Simulation summary

Al at the Σ13 (31-40)[0001] symmetric tilt grain boundary in hcp Ru, one solute atom per 0.83 nm² | RPBE (remark: only its sign in r2SCAN was checked against measurements; the host has moments that may be an artifact) | effect of solute on work of separation, per solute atom, Rice-Wang (positive = cohesion-enhancing, negative = embrittling), without solute rearrangement to other surface sites -0.20 eV
Re at the Σ9 (114)[1-10] symmetric tilt grain boundary in bcc Mo, one solute atom per 0.84 nm² | RPBE (remark: only its sign in r2SCAN was checked against measurements) | Δ(2γ_int) per solute atom in the Rice-Wang model, solute at its most stable site on either fracture surface (negative = embrittling) 0.42 eV
Ti at the fcc Cu Σ19(331)[1-10] symmetric tilt grain boundary, solute coverage of one atom per 1.11 nm² | GGA-PBEsol (remark: only its sign in r2SCAN was checked against measurements) | Δ(2γ_int) per solute atom in the Rice-Wang model, solute at its most stable site on either fracture surface (negative = embrittling) 0.08 eV
B_i at the Σ3 (112)[1-10] STGB in CsCl-type NiAl, solute coverage of one atom per 0.80 nm² | r²SCAN (remark: not checked against measurements) | Δ(2γ_int) per solute atom in the Rice-Wang model, solute at its most stable site on either fracture surface (negative = embrittling) -0.62 eV | work of separation with solute minus that without, per area (solute at the most stable site of either fracture surface) -0.12 J/m² | E_seg^FS (interstitial in bulk NiAl → lowest-energy site on either fracture surface, negative = bound) -2.45 eV
Cl replacing Si at the (101) twin boundary in C54-phase TiSi2, 0.80 nm² of boundary area per solute atom, cell axes in order of increasing length a, b, c | r²SCAN (remark: not checked against measurements; the host has moments that may be an artifact) | effect of solute on work of separation, per solute atom, Rice-Wang (positive = cohesion-enhancing, negative = embrittling), without solute rearrangement to other surface sites -3.39 eV | segregation-induced change in ideal work of fracture per unit area, solute staying at its as-cleaved site -0.68 J/m² | surface segregation energy from a substitutional site in bulk TiSi2, solute left at its as-cleaved site (negative if bound) -3.34 eV
Cl at the Σ7 (321)[-111] symmetric tilt grain boundary in fcc Rh, one solute atom per 0.81 nm² | RPBE (remark: only its sign in r2SCAN was checked against measurements) | effect of solute on work of separation, per solute atom, Rice-Wang (positive = cohesion-enhancing, negative = embrittling), without solute rearrangement to other surface sites -2.80 eV
interstitial nitrogen at the (211) twin boundary in C11b MoSi2, solute coverage of one atom per 0.85 nm² | r²SCAN (remark: not checked against measurements) | effect of solute on work of separation, per solute atom, Rice-Wang (positive = cohesion-enhancing, negative = embrittling), without solute rearrangement to other surface sites -1.15 eV | segregation-induced change in ideal work of fracture per unit area, solute staying at its as-cleaved site -0.22 J/m² | bulk-to-free-surface segregation energy of an interstitial solute in MoSi2, solute left as cleaved (negative ⇒ segregation favoured) -3.42 eV
Cu(111)/double-layer graphene coincidence interface containing C, one solute per 0.66 nm² of interface, 12:13 surface-cell match, rotation angle 16.1°, graphene under -1.5% and -1.5% in-plane strain | RPBE+D4 (remark: the same calculation in r2SCAN missed its lab check; an idealized interface, with no sites tried inside the graphene) | Rice-Wang ΔW_sep per solute, solute retained on the cleaved Cu surface (< 0 embrittling) 0.02 eV
O at the Cu(111)/C-terminated 3C-SiC(-1-1-1) coincidence interface, 0.72 nm² of interface per solute atom, surface cell ratio 13:9, relative rotation 13.9°, residual SiC strain -1.4% / -1.4% | RPBE (remark: the same calculation in r2SCAN missed its lab check; an idealized interface, with no sites tried inside the SiC) | Rice-Wang ΔW_sep per solute, solute retained on the cleaved Cu surface (< 0 embrittling) -0.70 eV
hydrogen incorporated interstitially at the coincidence phase boundary between Si-terminated, (111)-oriented CoSi2 and (0001)-oriented titanium, one impurity atom per 0.86 nm², near-coincidence match of 7:12 surface cells, in-plane rotation 10.9°, misfit accommodated by straining the titanium -2.2% and -2.2% | r²SCAN (remark: this method missed its lab check; an idealized interface, with no sites tried inside the Ti; the partner has distorted; the fracture surfaces are metastable; the host has moments that may be an artifact; the interface was relaxed in a higher electronic state; the conductor would break within itself first) | Rice-Wang ΔW_sep per solute, solute retained on the cleaved Ti surface (< 0 embrittling) -0.33 eV | Δ(2γ_int), solute on the Ti fracture surface -0.06 J/m²
interstitial N at the coincidence interface of C54 TiSi2(001) with Si-terminated 3C-SiC(111), solute density one per 0.59 nm², 3:7 coincidence cell, 10.7° rotation, SiC strained by 1.6% and 1%, cell setting with a shortest and c longest | GGA-PBEsol (remark: the same calculation in r2SCAN missed its lab check; an idealized interface, with no sites tried inside the SiC) | solute-induced change in the work of separation per solute atom in the Rice-Wang model, solute on the TiSi2 side after fracture (negative = embrittling) 0.06 eV
N (interstitial) at the Al3Sc/TiN coincidence interface ((111)∥(111), Ti-terminated TiN), 0.87 nm² of interface per solute atom, surface cell ratio 1:4, relative rotation 0°, residual TiN strain -3.4% / -3.4% | GGA-PBEsol (remark: the same calculation in r2SCAN missed its lab check; an idealized interface, with no sites tried inside the TiN; the conductor would break within itself first) | solute-induced change in the work of separation per solute atom in the Rice-Wang model, solute on the Al3Sc side after fracture (negative = embrittling) 0.55 eV
N interstitial at the (011) twin boundary in MnP-type NiSi, solute coverage of one atom per 0.66 nm² | RPBE (remark: not checked against measurements) | Δ(2γ_int) per solute atom in the Rice-Wang model, solute at its most stable site on either fracture surface (negative = embrittling) -1.70 eV
B at the Σ3 (112)[1-10] symmetric tilt grain boundary of bcc W, solute coverage of one atom per 0.74 nm² | r²SCAN (remark: only its sign was checked against measurements) | effect of solute on work of separation, per solute atom, Rice-Wang (positive = cohesion-enhancing, negative = embrittling), without solute rearrangement to other surface sites -0.73 eV | segregation-induced change in ideal work of fracture per unit area, solute staying at its as-cleaved site -0.16 J/m²
interstitial H at the coincidence interface of C54 TiSi2(001) with bcc Ta(110), 1 solute atom per 1.18 nm², 6:15 surface cell match, 10.7° rotation, Ta strained by 1.6% and 0.2%, a < b < c setting | GGA-PBEsol (remark: the same calculation in r2SCAN missed its lab check; an idealized interface, with no sites tried inside the Ta; the conductor would break within itself first) | Rice-Wang ΔW_sep per solute, solute retained on the cleaved Ta surface (< 0 embrittling) -0.60 eV
interstitial C at the Σ5 (310)[001] symmetric tilt grain boundary in fluorite NiSi2, one solute atom per 0.92 nm² | GGA-PBEsol (remark: not checked against measurements; the fracture surfaces are metastable; the cut leaves faces that lie above the crystal's plain ones) | Δ(2γ_int) per solute atom in the Rice-Wang model, solute at its most stable site on either fracture surface (negative = embrittling) -0.04 eV
Sn at the coincidence-site interface joining Mo(110) to TiN(001), 0.84 nm² of interface per solute atom, surface cell ratio 12:10, relative rotation 26.2°, residual TiN strain -1.9% / -4.1% | RPBE (remark: the same calculation in r2SCAN missed its lab check; an idealized interface, with no sites tried inside the TiN; the fracture surfaces are metastable) | solute-induced change in the work of separation per solute atom in the Rice-Wang model, solute on the TiN side after fracture (negative = embrittling) 0.73 eV
interfacial Mn in the Ru(0001)/N-TiN(111) coincidence interface (N-terminated TiN), 1.01 nm² of interface per solute atom, surface cell ratio 16:13, relative rotation 13.9°, residual TiN strain 0.3% / 0.3% | RPBE (remark: the same calculation in r2SCAN missed its lab check; an idealized interface, with no sites tried inside the TiN) | Rice-Wang ΔW_sep per solute, solute retained on the cleaved Ru surface (< 0 embrittling) 0.47 eV
Ti substituting on the W site at the (211) twin interface in C11b-type WSi2, solute coverage of one atom per 0.85 nm² | GGA-PBEsol (remark: not checked against measurements) | Δ(2γ_int) per solute atom in the Rice-Wang model, solute at its most stable site on either fracture surface (negative = embrittling) -0.17 eV
sulfur at the coincidence-lattice interface of copper (111) with the tantalum-terminated (0001) face of WC-type TaN, 0.66 nm² of interface per solute atom, surface cell ratio 4:3, relative rotation 30°, residual TaN strain -0.6% / -0.6% | r²SCAN (remark: this method missed its lab check; an idealized interface, with no sites tried inside the TaN; the host has moments that may be an artifact; the conductor would break within itself first) | solute-induced change in the work of separation per solute atom in the Rice-Wang model, solute on the TaN side after fracture (negative = embrittling) -3.67 eV | change in ideal work of separation per unit area on solute segregation, solute remaining on the TaN surface -0.89 J/m²
Mn_Al at the Σ5 (310)[001] STGB in L1₂ Al3Sc, solute coverage of one atom per 1.06 nm² | RPBE (remark: not checked against measurements) | Δ(2γ_int) per solute atom in the Rice-Wang model, solute at its most stable site on either fracture surface (negative = embrittling) 0.74 eV
F at the Σ5 (210)[001] symmetric tilt grain boundary in fcc Ir, one solute atom per 0.83 nm² | RPBE (remark: only its sign in r2SCAN was checked against measurements; a lower, rearranged form isn't counted; the fracture surfaces are metastable) | effect of solute on work of separation, per solute atom, Rice-Wang (positive = cohesion-enhancing, negative = embrittling), without solute rearrangement to other surface sites -2.70 eV
interstitial B at the coincidence interface of Al-terminated θ-CuAl2(001) with TiN(001), 0.72 nm² of interface per solute atom, surface cell ratio 1:4, relative rotation 0°, residual TiN strain 0.3% / 0.3% | GGA-PBEsol (remark: the same calculation in r2SCAN missed its lab check; an idealized interface, with no sites tried inside the TiN) | solute-induced change in the work of separation per solute atom in the Rice-Wang model, solute on the CuAl2 side after fracture (negative = embrittling) 0.33 eV
C at the Cu(111)/N-terminated wurtzite AlN(000-1) coincidence interface, 0.72 nm² of interface per solute atom, surface cell ratio 13:9, relative rotation 13.9°, residual AlN strain -2.2% / -2.2% | RPBE (remark: the same calculation in r2SCAN missed its lab check; an idealized interface, with no sites tried inside the AlN; the conductor would break within itself first; the fracture surfaces are metastable) | Rice-Wang ΔW_sep per solute, solute retained on the cleaved Cu surface (< 0 embrittling) -0.57 eV